Computed values

At the r2SCAN + spin-orbit coupling level, holes in Ba3Al4O9 [P-1] (remark: The holes are so heavy that they may hop rather than move in bands, which the calculation assumes) shows a Seebeck coefficient at 600 K (doping 1e+18 per cm³) of 775 μV/K, a Seebeck coefficient at 600 K (doping 1e+19 per cm³) of 577 μV/K, a Seebeck coefficient at 600 K (doping 1e+20 per cm³) of 378 μV/K and a Seebeck coefficient at 600 K (doping 1e+21 per cm³) of 183 μV/K. According to HSE06 + spin-orbit coupling, hole-type charge carriers in Ba₂CdUO₆ [#225] has a Seebeck coefficient at 600 K (doping 1e+18 per cm³) of 735 μV/K, a Seebeck coefficient at 600 K (doping 1e+19 per cm³) of 537 μV/K, a Seebeck coefficient at 600 K (doping 1e+20 per cm³) of 341 μV/K and a Seebeck coefficient at 600 K (doping 1e+21 per cm³) of 159 μV/K. At the r2SCAN + spin-orbit coupling level, hole-type charge carriers in MgGaRhO₄ [#74] (remark: The undoped crystal's own electrons and holes change the coefficient by 10 μV/K or more up to 10¹⁸ per cm³ at 900 K, and the second set's often at heavier doping and lower temperature too. Those values hang on the gap, and on giving electrons and holes the same relaxation time. r2SCAN usually makes a gap too narrow. HSE06 gives these bands a gap of 2.60 eV) shows a Seebeck coefficient at 600 K (doping 1e+18 per cm³) of 672 μV/K, a Seebeck coefficient at 600 K (doping 1e+19 per cm³) of 474 μV/K, a Seebeck coefficient at 600 K (doping 1e+20 per cm³) of 279 μV/K and a Seebeck coefficient at 600 K (doping 1e+21 per cm³) of 112 μV/K. According to r2SCAN + spin-orbit coupling, holes in ScPSe2S2 [P-1] has a Seebeck coefficient at 600 K (doping 1e+18 per cm³) of 733 μV/K, a Seebeck coefficient at 600 K (doping 1e+19 per cm³) of 535 μV/K, a Seebeck coefficient at 600 K (doping 1e+20 per cm³) of 338 μV/K and a Seebeck coefficient at 600 K (doping 1e+21 per cm³) of 148 μV/K. At the HSE06 + spin-orbit coupling level, hole-type charge carriers in Mg₃CrN₄ [#31] shows a Seebeck coefficient at 600 K (doping 1e+18 per cm³) of 759 μV/K, a Seebeck coefficient at 600 K (doping 1e+19 per cm³) of 561 μV/K, a Seebeck coefficient at 600 K (doping 1e+20 per cm³) of 365 μV/K and a Seebeck coefficient at 600 K (doping 1e+21 per cm³) of 183 μV/K. At the r2SCAN + spin-orbit coupling level, hole-type charge carriers in AgBS₂ [#161] shows a Seebeck coefficient at 600 K (doping 1e+18 per cm³) of 688 μV/K, a Seebeck coefficient at 600 K (doping 1e+19 per cm³) of 490 μV/K, a Seebeck coefficient at 600 K (doping 1e+20 per cm³) of 292 μV/K and a Seebeck coefficient at 600 K (doping 1e+21 per cm³) of 104 μV/K. At the HSE06 + spin-orbit coupling level, hole-type charge carriers in Ba₂Pd(AsO₄)₂ [#12] (remark: The holes are so heavy that they may hop rather than move in bands, which the calculation assumes) shows a Seebeck coefficient at 600 K (doping 1e+18 per cm³) of 784 μV/K, a Seebeck coefficient at 600 K (doping 1e+19 per cm³) of 586 μV/K, a Seebeck coefficient at 600 K (doping 1e+20 per cm³) of 387 μV/K and a Seebeck coefficient at 600 K (doping 1e+21 per cm³) of 182 μV/K. At the HSE06 + spin-orbit coupling level, hole-type charge carriers in Cu₃N [#221] shows a Seebeck coefficient at 600 K (doping 1e+18 per cm³) of 588 μV/K, a Seebeck coefficient at 600 K (doping 1e+19 per cm³) of 401 μV/K, a Seebeck coefficient at 600 K (doping 1e+20 per cm³) of 243 μV/K and a Seebeck coefficient at 600 K (doping 1e+21 per cm³) of 106 μV/K.